Simulation summary

When a (1 1 0) slab of Mo2TaSi6 in C2/m (d_slab = 8.5 Å) is calculated with r2SCAN meta-GGA, the E_vac − EF is 4.7 eV.

We ran HSE06 hybrid DFT on a (1 0 0) slab of NbHf4C5 in I4/m (d_slab = 3.6 Å) and found that its E_vac − EF is 3.9 eV.